[r²SCAN+rVV10] monoclinic As2Se3 [P21/c], Pd on As's site, on the 4e site with 3 Se neighbours at a mean 2.42 Å (remark: this charge state isn't settled): d_min(Pd–Se), q = -1 = 2.47 Å, displacement of Pd from the lattice site in charge state -1 = 0.39 Å